| Crystal | Space group | Functional | Formation energy from the elements [eV per atom] |
|---|---|---|---|
| Hg$_3$N$_4$W | I$\bar{4}$2m | r2SCAN | 0.49 |
| AlGa$_2$In$_3$Sb$_6$ | P3m1 | LDA | -0.10 |
| LiRh2NiC | P4/mmm | LDA | -0.04 |
| Sc2MoAl5 | I4mm | r²SCAN+rVV10 | -0.36 |